{"compound": "tetragonal Mo2CrPtN", "space_group": "P4/mmm", "method": "DFT (r2SCAN)", "G-modulus [GPa]": 128, "E-modulus [GPa]": 328, "Poisson ratio": 0.28, "mass density [g/cm3]": 11.4, "incompressibility K [GPa]": 241, "elastic anisotropy (universal index)": 0.51}